First-principles data

α-Al2O3 [R-3c], Na on Al's site, charge +1, spin 3/2, about C3 symmetry, nucleus: O with 4 Al at 1.84 to 2.04 Å, 2.77 Å from the atom with the most spin, mean of 3 alike; HSE (remark: the ground state is unsure); isotropic ¹⁷O HFCC: -1.09 MHz; anisotropic part b of the ¹⁷O hyperfine interaction (A∥ = a_iso + 2b): -1.20 MHz; ¹⁷O quadrupole coupling constant: 1.60 MHz; ηQ: 0.53; net unpaired spin inside the atomic Voronoi polyhedron: 0.021 electrons; s-projected spin magnetization within the atom's PAW sphere: 0.001 electrons